Simulation summary

According to RPBE ΔSCF on r2SCAN+rVV10 geometries, a Ru atom (bonded to 4 O) of intact adsorbed RuO4 on clean (110) surface of molybdenum (coverage 0.89 × 10¹⁴ cm⁻²) (remark: its lab check passed, but had no case like this; partly dissociated, with a bond stretched by over 18%; its calibration, in a metal, may not carry over; at best metastable, as a reacted form is lower; less sure for a transition metal in a compound) has a binding energy of the Ru 3d5/2 photoemission line (zero at the Fermi level, calibrated using one measured line) of 280.78 eV.
At the rev-vdW-DF2 level, the band of the rock of CH3 bonded to Si (mixed with the antisymmetric Si-C stretch of CH3 bonded to Si; the 2nd highest in wavenumber of 3 such; 2 modes per cell) at the reacting site after the step O-H* + SiMe3(NMe2) → O-SiMe3* + HNMe2 on hydroxylated (001) surface of monoclinic HfO2 with 7.6 bridging OH groups per nm² (1.1 nm² per periodic cell) (remark: such values missed their lab check in r2SCAN+rVV10; the product may have lower forms) shows an intensity-weighted mean harmonic frequency of 751 cm-1.
At the DD-PBE0 on r2SCAN geometries level, Ru_i in amorphous HfSiO4 (q = 0 e, averaged over the simulation cells) (remark: not checked against measurements; a learned potential made the glass; an electronic state is unsure) shows an activation barrier for moving 10 Å from the ground-state site of 1.63 eV.
At the DFT-r2SCAN level, a Ga atom (bonded to 4 O and 1 H; to 5 O without the defect; 1.82 Å from the defect) at an O vacancy holding two H (charge 0; as two H on metals; the missing O was bonded to 1 In and 2 Ga; nearest metals Ga at 2.0 Å, Ga at 2.0 Å, In at 2.4 Å, Zn at 2.9 Å and Zn at 3.0 Å) in non-crystalline InGaZnO4 (remark: not checked against measurements; a learned potential made the glass; with the core hole its sign may differ) shows an initial-state contribution to the Ga 1s binding energy shift from the average over Ga atoms in the defect-free film of 0.20 eV and a change in the atom's initial-state Ga 1s binding energy on introducing the defect of 0.63 eV.
According to RPBE//rev-vdW-DF2, CH2N(CH)CHC adsorbed on Ni-terminated δ-Ni2Si(100) (axes b < a < c) (remark: the same calculation in rev-vdW-DF2 missed its lab check) has an energy of formation from CH4(g), NH3(g) and H2(g) of 8.10 eV.
According to DFT (LDA), Ti-substituted Hf0.5Zr0.5O2 (monoclinic, P21/c) with a Ti cation fraction of 6.25% (epitaxially strained to the (001) plane of the polar phase at +1% biaxial strain, in its own lowest-energy orientation, single Hf15Zr15Ti2O64 SQS) (remark: not checked against measurements) has a minimum pseudocubic lattice parameter of 5.026 Å, a second-longest pseudocubic lattice parameter of 5.163 Å and a longest pseudocubic lattice constant of 5.237 Å.
At the CCSD(T)//ωB97X-D3(BJ) level, the ionizing collision of an electron with a free BF2(OH) molecule producing BF(OH) + F⁺ + 2e (remark: not checked against measurements) shows a thermodynamic energy threshold E_thr at 0 K of 24.59 eV.
According to DFT-r2SCAN, lithium niobium oxide (LiNbO3) in No. 161 (LiNbO3-type crystal, [0001] tensile test, cell otherwise free to relax) has a volume change at 1% tensile strain of 0.5 %, a volume change at 2.5% tensile strain of 1.2 %, a volume change at 5% tensile strain of 2.5 %, a volume change at 7.5% tensile strain of 4.0 % and a volume change at 10% tensile strain of 5.6 %.
At the scalar-relativistic r2SCAN level, a two-atom system of uncharged Ca and Ga in free space (positive sign corresponds to δ+ on Ga, lowest electronic state obtained) shows a dipole moment at a separation of 0.2 Å of 0.65 D, a dipole moment at a separation of 0.25 Å of 0.08 D, a dipole moment at a separation of 0.3 Å of -1.28 D, a dipole moment at a separation of 0.35 Å of -3.12 D, a dipole moment at a separation of 0.4 Å of -4.53 D and a dipole moment at a separation of 0.45 Å of -6.13 D.
At the RPBE//rev-vdW-DF2 level, the decomposition of surface-bound HCN to surface-bound CH and N on Ru(0001) already carrying 5.9 N adatoms per nm² (slab cell with a surface area of 1.02 nm²) (remark: not checked against measurements) shows a reaction energy at infinite separation of the adsorbed species of -0.34 eV.
According to DFT (LDA), polar orthorhombic (Pca21) ZrO2 with Gd on 6.25% of the cation sites and compensating vacancies on 1.56% of the O sites (clamped to the polar phase's (111) plane at 0% biaxial strain, in its own lowest orientation, one quasi-random Zr30Gd2O63 cell) (remark: not checked against measurements) has a minimum pseudocubic lattice parameter of 5.049 Å, a second-longest pseudocubic lattice parameter of 5.078 Å and a longest pseudocubic lattice constant of 5.212 Å.
At the ωB97M-V//ωB97X-D3(BJ) level, the gas-phase oxidative addition Rh(hfac)(CO)2 + SiH4 → RhH(SiH3)(hfac)(CO)2 (hfac: hexafluoroacetylacetonate) shows a κ_Eckart (highest TS, 100 °C) of 1, a κ_Eckart (highest TS, 200 °C) of 1, a κ_Eckart (highest TS, 300 °C) of 1 and a κ_Eckart (highest TS, 400 °C) of 1.
According to r2SCAN-D4//ωB97X-D3(BJ), the gas-phase ion-pair formation e⁻ + Zn(NMe2)2 → Zn(NMe2)⁺ + NMe2⁻ + e⁻ (remark: not checked against measurements) has a thermodynamic energy threshold E_thr at 0 K of 9.49 eV.
At the r2SCAN ΔSCF on r2SCAN+rVV10 geometries level, a Si atom (bonded to N and 3 C; one of 2 alike) of intact adsorbed SiMe3(NHSiMe3) on clean (110) surface of tungsten (coverage 0.88 × 10¹⁴ cm⁻²) (remark: its lab check passed, but had no case like this; at best metastable, as a reacted form is lower) shows a binding energy of the Si 2p3/2 photoemission line (zero at the Fermi level, calibrated using one measured line) of 101.18 eV.
At the B2GP-PLYP-D3(BJ)//ωB97X-D3(BJ) level, the gas-phase dissociative electron attachment e⁻ + IrCp(CNMe) → Ir(CNMe) + Cp⁻ (CNMe: methyl isocyanide) (remark: not checked against measurements; a ground state's spin is unsure) shows a thermodynamic energy threshold E_thr at 0 K of 1.38 eV.
According to DFT-r2SCAN, a self-supporting film (orientation (110), thickness 3.96 nm) of intermetallic CuAl2 in No. 140 (atomic layers: 37, termination: Al on both faces, as-cut spacing to next Al layer: 1.35 Å, temperature: 300 K, transport direction: [001], projection: atomic spheres) has a layer-resolved ballistic conductance fraction (layer 7 from the top, Cu plane) of 6.0 %, a layer-resolved ballistic conductance fraction (layer 8 from the top, Al plane) of 1.2 %, a layer-resolved ballistic conductance fraction (layer 9 from the top, Al plane) of 2.5 %, a layer-resolved ballistic conductance fraction (layer 10 from the top, Al plane) of 1.1 %, a layer-resolved ballistic conductance fraction (layer 11 from the top, Cu plane) of 6.0 % and a layer-resolved ballistic conductance fraction (layer 12 from the top, Al plane) of 1.2 %.
At the RPBE level, Zn on Al's site in B2 RuAl in Pm-3m (remark: not checked against measurements) shows a relaxation volume of 0.5 Å³, a rate of change of formation energy with (001) in-plane biaxial tensile strain of -7 meV/% and a formation energy change per unit tensile strain under [100] uniaxial stress of -2 meV/%.
At the harmonic transition-state theory on optB88-vdW//rev-vdW-DF2 level, the surface step Al(C2H5)* + H* → Al* + C2H6* on a CoAl(110) surface terminated by both Al and Co (remark: the same calculation in rev-vdW-DF2 missed its lab check on barriers) shows a log10 of the forward rate constant in s⁻¹ at 200 °C, per site at unit coverages of -7.6, a log10 of the forward rate constant in s⁻¹ at 300 °C, per site at unit coverages of -4.0, a log10 of the forward rate constant in s⁻¹ at 400 °C, per site at unit coverages of -1.5 and a log10 of the reverse rate constant in s⁻¹ at 300 °C, per site at unit coverages of 3.0.
At the transition-state theory on ωB97M-V//r2SCAN+rVV10 level, benzenethiol adsorbed on a-Al2O3 slab with 7.2 surface OH per nm² (in-plane cell area 1.11 nm², pressure of the gas 10 Pa) (remark: not checked against measurements; one patch of a glass that a learned potential made; the slab has a lower form) shows a base-10 logarithm of the equilibrium fractional coverage of the intact adsorbate at 250 °C, without reactions of -3.4.
At the B2GP-PLYP-D3(BJ)//ωB97X-D3(BJ) level, the gas-phase dissociative ionization e⁻ + Al(CH2Ph)Cl2 → AlCl2 + CH2Ph⁺ + 2 e⁻ (remark: not checked against measurements) shows a thermodynamic energy threshold E_thr at 0 K of 10.13 eV.
At the DFT-HSE06 level, C on B's site beside C on N's site in free-standing monolayer h-BN (remark: the electrons may not be bound; such values missed their lab check) shows a trap level Et − Ev (1-/0) of 6.01 eV and a (0/-1) charge transition level relative to the vacuum level of -0.56 eV.
At the HSE06 (relaxed in HSE06) level, F on O's site in amorphous Ga-Zn oxide (Ga:Zn = 5:1) (at an O site originally bonded to Ga at 1.81 Å, Ga at 1.87 Å, Ga at 1.96 Å, Fermi level at the conduction band minimum, against ½F2 and ½O2) (remark: a learned potential made the glass; not checked against measurements; one site in one model; includes a lasting rearrangement of the glass) shows an energy required to form the defect in charge state -1 of -0.01 eV.
According to scalar-relativistic CCSD(T), a two-atom system of uncharged Mg and Nb in free space (lowest state found, referenced to the free atoms) (remark: not checked against measurements; less sure, as one determinant describes the pair poorly) has a potential energy of interaction with the atoms 0.6 Å apart of 552.6 eV, a potential energy of interaction with the atoms 0.7 Å apart of 328.2 eV and a potential energy of interaction with the atoms 0.8 Å apart of 210.2 eV.
At the harmonic transition-state theory on rev-vdW-DF2 level, the reaction Rh(hfac)(CO)2* → Rh(hfac)(CO)* + CO* on Rh(211) (hfac: hexafluoroacetylacetonate) (remark: this method missed its lab check on barriers) shows a log10 of the forward rate constant in s⁻¹ at 200 °C of 11.3, a log10 of the forward rate constant in s⁻¹ at 300 °C of 11.4, a log10 of the forward rate constant in s⁻¹ at 400 °C of 11.5, a log10 of the reverse rate constant in s⁻¹ at 300 °C, per site at unit coverages of 6.8 and a base-10 logarithm of the reactive sticking coefficient at 300 °C of 0.0.